Computed values

According to HSE06, La on Zr's site next to Nb on Zr's site in monoclinic ZrO2 [P21/c] (charge +1, spin 1/2, about C1 symmetry, nucleus: Zr with 7 O at 2.03 to 2.26 Å, 2.26 Å from the atom with the most spin) (remark: a lower, rearranged state exists) has a quadrupole coupling eQVzz/h of ⁹¹Zr of -26.1 MHz, a field-gradient asymmetry η of 0.31, a net spin on the atom (in its Voronoi cell) of -0.005 electrons, a net s spin on the atom (in its PAW sphere) of -0.001 electrons and a net d spin on the atom (in its PAW sphere) of -0.003 electrons.
According to PBEsol on HSE06 geometries, the magnesium-tantalum pair (Mg(Hf)–Ta(Hf)) in hafnium zirconate (HfZrO4) [Pc] (polar orthorhombic phase, Hf and Zr in alternate (001) planes, charge 0, spin 1/2, about C1 symmetry, nucleus: Zr with 7 O at 2.02 to 2.28 Å, 2.28 Å from the atom with the most spin) has a quadrupole coupling eQVzz/h of ⁹¹Zr of -30.4 MHz and a net spin on the atom (in its Voronoi cell) of -0.009 electrons.
At the DD-PBE0 on HSE06 geometries level, the fluorine-vacancy pair (F(O)–Vac(O)) in zircon-type ZrSiO4 (charge 0, spin 1/2, about Cs symmetry, nucleus: Zr with 7 O at 2.08 to 2.29 Å and 1 F at 2.09 Å, 4.37 Å from the atom with the most spin) (remark: not checked against measurements; this charge is never the stable one) shows a quadrupole coupling eQVzz/h of ⁹¹Zr of -20.4 MHz.